* InP (F-43m) with O on 3.7% of the P sites (7.3×10²⁰ cm⁻³), periodic array of neutral dopants, at the undoped r2SCAN+rVV10 lattice, site symmetry -43m: DFT-r2SCAN (remark: not checked against measurements) mean nearest-neighbour distance of oxygen 2.318 Å, O displacement from the substitutional site 0.00 Å, mean nearest-neighbour distance at the substitution site in the pristine host 2.549 Å